Calculated properties

* Cd1 O2 Zn1 (space group P3m1), (11-20) surface, 6.9 Å slab: HSE03 electron affinity 4.66 eV
* S1 Se1 W1 (space group P-3m1), 2D sheet, 1 layer thick: PBE+D3(BJ) (remark: doubtful) electron affinity 3.23 eV
* tin(IV) fluoride (space group I4/mmm), 2D sheet, 4-layer slab: LDA electron affinity 7.57 eV
* Al1 Ga1 O3, (100)-oriented film, ≈12-Å-thick layer, indices in the ordered crystal's lattice basis: BLYP electron affinity 3.65 eV
* orthorhombic barium hydride, (010) surface, 6.2 Å slab: PBEsol electron affinity 0.95 eV
* Al1 Ga1 P2 (space group R3m), (11-20) surface, 3.9 Å slab: PBE electron affinity 3.79 eV
* wurtzite boron nitride, (11-20) surface, 7.6 Å slab: PBEsol electron affinity 2.77 eV [lab value: BN (cubic, F-43m): electron affinity -0.3 eV]
* Ga8Se5S3 (space group Cm), sheet, 2 layers: HSE06@PBE (remark: doubtful) electron affinity 3.65 eV
* Ga2TeSe (space group P3m1), sheet, 2 layers: PBE+D3 electron affinity 3.90 eV
* Pt1 S1 Se1, 2D sheet: PBEsol (remark: doubtful) electron affinity 4.12 eV
* Hf2 S4 Se3 Te1 Zr2, 2D sheet: PBEsol electron affinity 5.24 eV
* wurtzite MgSe (space group P63mc), (11-20) surface, 10.5 Å film: r2SCAN+D3(BJ) electron affinity 3.01 eV